DFT results

We ran r²SCAN+rVV10 on bismuth gallium oxide (Bi2GaO5) (Cmc21, #36) and found that its largest atomic magnetic moment is 0.20 Bohr magnetons, its net magnetization is 0.10 T, its magnitude of the spin polarisation P at the Fermi energy is 82 % and its FM stabilisation energy against the most favourable competing order is 9 meV per magnetic atom.